First-principles data

compound  space group  functional  result
TiNb2Ir3  Cmmm  r2SCAN  plasma frequency 5.29 eV; rms Fermi velocity ⟨v_F²⟩^(1/2) 4.55 ×10⁵ m/s; figure of merit ρ$_{0λ}$ 9.37 ×10⁻¹⁶ Ω m²; minimum plasma energy ħω_p 4.14 eV; maximum plasma energy ħω_p 5.80 eV; product of resistivity and electron mean free path along the most favourable axis 7.67 ×10⁻¹⁶ Ω m²
LaPdZn  P63/mmc  r2SCAN  formation enthalpy -0.71 eV per atom